crystal & symmetry & system & method & remark & result \\
\hline
diamond cubic Si & - & point defect As(i) & r2SCAN meta-GGA & the spin is unsure; a lower state may be missing & number of singly occupied orbitals in the +1 charge state 0.0; number of singly occupied orbitals in the 0 charge state 1; number of singly occupied orbitals in the -1 charge state 0.0; local magnetic moment on the As atom in charge state 0, within its PAW sphere 0.16 μB \\
2H-WS2 & P63/mmc & Cd on W's site & r2SCAN+rVV10 & the spin is unsure & number of singly occupied orbitals in the -1 charge state 1; local magnetic moment on the Cd atom in charge state -1, within its PAW sphere 0.01 μB \\
In4AsP3 & P-43m & interstitial Al, an ordered alloy & r2SCAN+rVV10 & the spin is unsure; a lower state may be missing & number of singly occupied orbitals in the +3 charge state 0.0; number of singly occupied orbitals in the +2 charge state 1; number of singly occupied orbitals in the +1 charge state 0.0; local magnetic moment on the Al atom in charge state +2, within its PAW sphere 0.14 μB \\
cuprite (cuprous oxide) & - & B on the Cu site & r2SCAN meta-GGA & - & number of singly occupied orbitals in the +2 charge state 0.0; number of singly occupied orbitals in the +1 charge state 1; number of singly occupied orbitals in the 0 charge state 0.0; local magnetic moment on the B atom in charge state +1, within its PAW sphere 0.10 μB \\
GeSi3 & #115 & point defect Mn(Ge), chemically ordered alloy & r2SCAN meta-GGA & - & number of singly occupied orbitals in the +1 charge state 2; number of singly occupied orbitals in the 0 charge state 3; number of singly occupied orbitals in the -1 charge state 4; local magnetic moment on the Mn atom in charge state +1, within its PAW sphere 3.21 μB; local magnetic moment on the Mn atom in charge state 0, within its PAW sphere 3.40 μB; local magnetic moment on the Mn atom in charge state -1, within its PAW sphere 3.63 μB \\
zinc-blende AlAs & F-43m & I on As's site & r2SCAN meta-GGA & - & number of singly occupied orbitals in the +2 charge state 0.0; number of singly occupied orbitals in the +1 charge state 1; number of singly occupied orbitals in the 0 charge state 0.0; local magnetic moment on the I atom in charge state +1, within its PAW sphere 0.00 μB \\
tetragonal PbTiO3 & - & point defect Ta(i) & r2SCAN meta-GGA & the spin is unsure; a lower state may be missing; the guest may have taken a host atom's site & number of singly occupied orbitals in the +5 charge state 0.0; number of singly occupied orbitals in the +4 charge state 1; number of singly occupied orbitals in the +2 charge state 1 \\
B4C & #8 & point defect N(i) & r2SCAN meta-GGA & the spin is unsure; a lower state may be missing & number of singly occupied orbitals in the 0 charge state 1; number of singly occupied orbitals in the -1 charge state 0.0; local magnetic moment on the N atom in charge state 0, within its PAW sphere 0.39 μB \\
C-type Dy2O3 & - & point defect F(i) & r2SCAN meta-GGA & a lower state may be missing & number of singly occupied orbitals in the 0 charge state 1; number of singly occupied orbitals in the -1 charge state 0.0 \\
rhombohedral MoS2 & - & point defect B(i) & r2SCAN+rVV10 & the spin is unsure; a lower state may be missing & number of singly occupied orbitals in the +2 charge state 1; number of singly occupied orbitals in the +1 charge state 0.0; number of singly occupied orbitals in the 0 charge state 1; number of singly occupied orbitals in the -1 charge state 0.0; local magnetic moment on the B atom in charge state +2, within its PAW sphere 0.17 μB; local magnetic moment on the B atom in charge state 0, within its PAW sphere 0.01 μB \\
tetragonal BaTiO3 & P4mm & Ta on Ba's site & r2SCAN meta-GGA & the perfect host is probably unstable at 0 K; the spin is unsure & number of singly occupied orbitals in the +3 charge state 0.0; number of singly occupied orbitals in the +2 charge state 1 \\
zinc blende GeSi & - & point defect P(i) & r2SCAN meta-GGA & the spin is unsure; a lower state may be missing & number of singly occupied orbitals in the +1 charge state 0.0; number of singly occupied orbitals in the 0 charge state 1; number of singly occupied orbitals in the -1 charge state 0.0; local magnetic moment on the P atom in charge state 0, within its PAW sphere 0.27 μB \\
3C-SiC & #216 & point defect Ba(C) & r2SCAN meta-GGA & the spin is unsure & number of singly occupied orbitals in the +4 charge state 0.0; number of singly occupied orbitals in the +3 charge state 1; number of singly occupied orbitals in the +2 charge state 2; number of singly occupied orbitals in the +1 charge state 1; local magnetic moment on the Ba atom in charge state +3, within its PAW sphere 0.01 μB; local magnetic moment on the Ba atom in charge state +2, within its PAW sphere 0.02 μB \\
C & Fd-3m & interstitial As & r2SCAN meta-GGA & the spin is unsure; a lower state may be missing & number of singly occupied orbitals in the +1 charge state 2; local magnetic moment on the As atom in charge state +1, within its PAW sphere 0.02 μB \\
monoclinic As2Se3 & #14 & point defect Si(Se), occupying 4e with 2 As neighbours at an average 2.43 Å & r2SCAN+rVV10 & - & number of singly occupied orbitals in the +2 charge state 0.0; number of singly occupied orbitals in the +1 charge state 1; number of singly occupied orbitals in the 0 charge state 0.0; number of singly occupied orbitals in the -1 charge state 1; number of singly occupied orbitals in the -2 charge state 0.0; local magnetic moment on the Si atom in charge state +1, within its PAW sphere 0.01 μB \\
wurtzite GaN & #186 & substitutional vanadium on the Ga site & r2SCAN meta-GGA & - & number of singly occupied orbitals in the +2 charge state 0.0; number of singly occupied orbitals in the +1 charge state 1; number of singly occupied orbitals in the 0 charge state 2; local magnetic moment on the V atom in charge state +1, within its PAW sphere 0.96 μB; local magnetic moment on the V atom in charge state 0, within its PAW sphere 1.80 μB \\
MgO & #225 & point defect Se(O) & r2SCAN meta-GGA & the spin is unsure & number of singly occupied orbitals in the +4 charge state 0.0; number of singly occupied orbitals in the +2 charge state 2; number of singly occupied orbitals in the +1 charge state 1; number of singly occupied orbitals in the 0 charge state 0.0; local magnetic moment on the Se atom in charge state +2, within its PAW sphere 0.57 μB; local magnetic moment on the Se atom in charge state +1, within its PAW sphere 0.33 μB \\
PbZrO3 & #55 & point defect Sr(Pb), 4h site, CN = 8 (O), d_avg = 2.73 Å & r2SCAN meta-GGA & - & number of singly occupied orbitals in the +1 charge state 1; number of singly occupied orbitals in the 0 charge state 0.0; number of singly occupied orbitals in the -2 charge state 0.0 \\
B-Ta2O5 & #15 & point defect Ru(Ta) & r2SCAN meta-GGA & the spin is unsure & number of singly occupied orbitals in the +3 charge state 0.0; number of singly occupied orbitals in the +2 charge state 1; number of singly occupied orbitals in the +1 charge state 2; number of singly occupied orbitals in the 0 charge state 3; number of singly occupied orbitals in the -1 charge state 2; number of singly occupied orbitals in the -2 charge state 1 \\
ZB InP & - & point defect B(i) & r2SCAN+rVV10 & the spin is unsure; a lower state may be missing & number of singly occupied orbitals in the +3 charge state 0.0; number of singly occupied orbitals in the +1 charge state 0.0; number of singly occupied orbitals in the 0 charge state 1; local magnetic moment on the B atom in charge state 0, within its PAW sphere 0.12 μB \\
sinoite (Si2ON2) & - & point defect F(N) & r2SCAN meta-GGA & - & number of singly occupied orbitals in the +2 charge state 0.0; number of singly occupied orbitals in the 0 charge state 0.0; number of singly occupied orbitals in the -1 charge state 1; number of singly occupied orbitals in the -2 charge state 0.0; local magnetic moment on the F atom in charge state -1, within its PAW sphere 0.04 μB \\
hafnon (HfSiO4) & - & point defect Ti(Si) & r2SCAN meta-GGA & the spin is unsure & number of singly occupied orbitals in the 0 charge state 0.0; number of singly occupied orbitals in the -1 charge state 1; number of singly occupied orbitals in the -2 charge state 2; local magnetic moment on the Ti atom in charge state -1, within its PAW sphere 0.79 μB; local magnetic moment on the Ti atom in charge state -2, within its PAW sphere 1.33 μB \\
cubic BAs & #216 & point defect Cl(As) & r2SCAN meta-GGA & the spin is unsure & number of singly occupied orbitals in the +2 charge state 0.0; number of singly occupied orbitals in the +1 charge state 1; local magnetic moment on the Cl atom in charge state +1, within its PAW sphere 0.05 μB \\
YAG (Y3Al5O12) & - & point defect Cl(O) & r2SCAN meta-GGA & - & number of singly occupied orbitals in the +1 charge state 0.0; number of singly occupied orbitals in the 0 charge state 1 \\
h-BN & #194 & point defect Sc(B) & r2SCAN+rVV10 & - & number of singly occupied orbitals in the +1 charge state 1; number of singly occupied orbitals in the 0 charge state 0.0; number of singly occupied orbitals in the -1 charge state 1; local magnetic moment on the Sc atom in charge state -1, within its PAW sphere 0.21 μB \\
ferroelectric LiNbO3 & #161 & point defect Zn(Nb) & r2SCAN meta-GGA & - & number of singly occupied orbitals in the +3 charge state 0.0; number of singly occupied orbitals in the +2 charge state 1; number of singly occupied orbitals in the +1 charge state 0.0; number of singly occupied orbitals in the -3 charge state 0.0; local magnetic moment on the Zn atom in charge state +2, within its PAW sphere 0.01 μB \\
AlSb & #216 & point defect Cr(Al) & r2SCAN+rVV10 & - & number of singly occupied orbitals in the +1 charge state 2; number of singly occupied orbitals in the 0 charge state 3; number of singly occupied orbitals in the -1 charge state 4; number of singly occupied orbitals in the -2 charge state 5; local magnetic moment on the Cr atom in charge state +1, within its PAW sphere 3.04 μB; local magnetic moment on the Cr atom in charge state 0, within its PAW sphere 3.21 μB \\
trigonal YOF & - & point defect Ru(Y) & r2SCAN meta-GGA & the spin is unsure & number of singly occupied orbitals in the -3 charge state 0.0; local magnetic moment on the Ru atom in charge state +3, within its PAW sphere 1.27 μB; local magnetic moment on the Ru atom in charge state +2, within its PAW sphere 0.72 μB; local magnetic moment on the Ru atom in charge state 0, within its PAW sphere 2.40 μB; local magnetic moment on the Ru atom in charge state -1, within its PAW sphere 1.69 μB; local magnetic moment on the Ru atom in charge state -2, within its PAW sphere 0.92 μB \\
beta-Ga2O3 & C2/m & interstitial Pt & r2SCAN meta-GGA & the spin is unsure; a lower state may be missing & number of singly occupied orbitals in the +5 charge state 1; number of singly occupied orbitals in the +4 charge state 0.0; number of singly occupied orbitals in the +2 charge state 0.0; number of singly occupied orbitals in the 0 charge state 0.0 \\
ZrSiO4 & #141 & point defect F(O) & r2SCAN meta-GGA & - & number of singly occupied orbitals in the +1 charge state 0.0; number of singly occupied orbitals in the 0 charge state 1; number of singly occupied orbitals in the -1 charge state 0.0 \\
2H-MoSe2 & #194 & point defect C(Mo) & r2SCAN+rVV10 & the spin is unsure & number of singly occupied orbitals in the +1 charge state 1; number of singly occupied orbitals in the -1 charge state 1; number of singly occupied orbitals in the -2 charge state 0.0; local magnetic moment on the C atom in charge state +1, within its PAW sphere 0.00 μB; local magnetic moment on the C atom in charge state -1, within its PAW sphere 0.01 μB \\
InAl7N8 & Cm & K on In's site, an ordered alloy & r2SCAN meta-GGA & - & number of singly occupied orbitals in the -1 charge state 1; number of singly occupied orbitals in the -2 charge state 0.0 \\